First-principles data

Calculations on the O self-interstitial (O(i)) in tetragonal rutile SnO2 (charge +1, spin 1/2, about C1 symmetry, nucleus: Sn with 6 O at 2.04 to 2.09 Å, 3.41 Å from the atom with the most spin) with r²SCAN on HSE06 geometries yield a N↑ − N↓ in the atom's Voronoi cell of 0.000 electrons.
Calculations on CHNH2* → CHNH* + H* on Si/Ti-terminated Ti5Si3(0001) with RPBE//rev-vdW-DF2 (remark: not checked against measurements; the program warned about an electronic state; its magnetic state may differ from rev-vdW-DF2's) yield a reaction energy for separately adsorbed reactants and products of -1.50 eV.